Q: What does r2SCAN meta-GGA give for Cs3LaF6 in P-31c?
A: The mean atomic volume is 28.7 Å^3/atom.

Q: What does HSEsol give for K₂GeP₂ in Ibam, #72?
A: The mean atomic volume is 27.7 Å^3/atom.

Task: estimate the r²SCAN+rVV10 result for VFe₃GeTe₂ in P6₃/mmc, #194.
Answer: mean atomic volume 17.5 Å^3/atom

Task: estimate the DFT (PBE) result for EuPtGa in Pnma, #62.
Answer: mean atomic volume 21.1 Å^3/atom